crystal & case & theory & remark & quadrupole coupling C_Q of ⁷¹Ga [MHz] \\
\hline
InGaZnO$_4$ with an amorphous structure & Ga atom (bonded to 5 O at 1.87 to 2.34 Å), defect-free quenched configuration #5 & HSE06 on r2SCAN geometries & such values missed their lab check; a learned potential made the glass & 24.1 \\